Calculated properties

a free pair of neutral calcium and barium atoms (positive sign corresponds to δ+ on Ba, lowest electronic state obtained) was studied in scalar-relativistic r2SCAN, where its permanent dipole moment (PDM) at R = 0.7 Å equals -2.17 D, its permanent dipole moment (PDM) at R = 0.8 Å equals -0.36 D, its permanent dipole moment (PDM) at R = 0.9 Å equals 1.04 D, its permanent dipole moment (PDM) at R = 1 Å equals 2.69 D, its permanent dipole moment (PDM) at R = 1.1 Å equals 2.55 D and its permanent dipole moment (PDM) at R = 1.2 Å equals 1.69 D.
gaseous Zr(NMe2)3(NiPr2) was studied in PBE0-D3(BJ), where its dipole moment equals 0.50 D, its highest occupied molecular orbital (HOMO) energy equals -5.56 eV, its calculated ε_LUMO − ε_HOMO equals 5.28 eV, its ZPE equals 1149.2 kJ/mol, its standard-state entropy at 298 K equals 715 J/(mol K) and its harmonic frequency of the strongest IR band equals 2956 cm⁻¹.
gaseous BH2N(C(CH3)(NCH3))(CH3) was studied in PBE0-D3(BJ), where its electric dipole moment equals 4.02 D, its highest occupied molecular orbital energy equals -6.27 eV, its calculated HOMO–LUMO separation equals 5.92 eV, its zero-point energy equals 404.0 kJ/mol and its Sm° (T = 298 K) equals 390 J/(mol K).
an isolated pair of neutral Mo and Au atoms (lowest electronic state found, positive if the Au end is positive) was studied in scalar-relativistic r2SCAN, where its permanent dipole moment (PDM) at R = 0.8 Å equals -1.18 D, its permanent dipole moment (PDM) at R = 0.9 Å equals -0.98 D, its permanent dipole moment (PDM) at R = 1 Å equals -1.02 D, its permanent dipole moment (PDM) at R = 1.1 Å equals -4.58 D, its permanent dipole moment (PDM) at R = 1.2 Å equals -4.88 D and its permanent dipole moment (PDM) at R = 1.3 Å equals -0.27 D.
gaseous RuI2(CO)2 (name: dicarbonyldiiodoruthenium) was studied in ωB97M-V without VV10//ωB97X-D3(BJ), where its dipole moment equals 0.61 D.
gaseous Hf(NMe2)4(C2H4) was studied in PBE0-D3(BJ), where its dipole moment equals 0.18 D, its highest occupied molecular orbital (HOMO) energy equals -5.78 eV, its calculated ε_LUMO − ε_HOMO equals 5.50 eV, its ZPE equals 989.9 kJ/mol, its standard-state entropy at 298 K equals 721 J/(mol K) and its harmonic frequency of the strongest IR band equals 2960 cm⁻¹.
Within PBE0-D3(BJ), gaseous GeCp2 is found to have a dipole moment of 0.10 D, a highest occupied molecular orbital (HOMO) energy of -6.26 eV, a calculated ε_LUMO − ε_HOMO of 5.78 eV, a ZPE of 436.9 kJ/mol, a standard-state entropy at 298 K of 426 J/(mol K) and a harmonic frequency of the strongest IR band of 813 cm⁻¹.
gaseous ZnCl(OSiH3) (name: chloro(siloxo)zinc) was studied in ωB97M-V without VV10//ωB97X-D3(BJ), where its dipole moment equals 0.18 D.
gaseous NiHF was studied in PBE0-D3(BJ), where its dipole moment equals 2.16 D, its highest occupied molecular orbital (HOMO) energy equals -8.93 eV, its calculated ε_LUMO − ε_HOMO equals 4.87 eV, its ZPE equals 17.5 kJ/mol, its standard-state entropy at 298 K equals 256 J/(mol K) and its harmonic frequency of the strongest IR band equals 1954 cm⁻¹.
Within PBE0-D3(BJ), gaseous [Ti(vinyl)4]2 is found to have a dipole moment of 2.93 D, a highest occupied molecular orbital (HOMO) energy of -6.62 eV, a calculated ε_LUMO − ε_HOMO of 4.03 eV, a ZPE of 870.4 kJ/mol, a standard-state entropy at 298 K of 733 J/(mol K) and a harmonic frequency of the strongest IR band of 447 cm⁻¹.
Within scalar-relativistic r2SCAN, a free pair of neutral helium and germanium atoms (positive sign corresponds to δ+ on Ge, lowest electronic state obtained) is found to have a permanent dipole moment (PDM) at R = 2.2 Å of -0.38 D and a permanent dipole moment (PDM) at R = 2.4 Å of -0.25 D.
Within PBE0-D3(BJ), gaseous YCl3(NMe3) is found to have a dipole moment of 5.67 D, a highest occupied molecular orbital (HOMO) energy of -8.52 eV, a calculated ε_LUMO − ε_HOMO of 7.76 eV, a ZPE of 331.1 kJ/mol, a standard-state entropy at 298 K of 466 J/(mol K) and a harmonic frequency of the strongest IR band of 359 cm⁻¹.